First-principles data

compound  case  theory  remark  transition level above valence band (+1/0) [eV]  transition level above valence band (0/-1) [eV]  transition level above valence band (-1/-2) [eV]  transition level above valence band (-2/-3) [eV]  transition level above valence band (-1/-3) [eV]
glassy O0.6667Hf0.1667Si0.1667  Ir_{Hf}, mean value for the sites sampled  r2SCAN  the same calculation in HSE06 failed its lab check; a learned potential made the glass  1.01  1.82  3.15  3.62  3.39